Calculated properties

crystal & space group & functional & result \\
\hline
FeRhPd2 & P4mm & r2SCAN+SOC & magnetic anisotropy constant 0.27 MJ/m³; magnetic anisotropy energy 0.096 meV per magnetic atom; magnetic anisotropy field 0.66 T; magnetic hardness parameter 0.57 \\
CrNi$_{15}$Zn$_{4}$ & P4/mmm & r2SCAN+SOC & magnetic anisotropy constant 0.0004 MJ/m³; magnetic anisotropy energy 0.00 meV per magnetic atom \\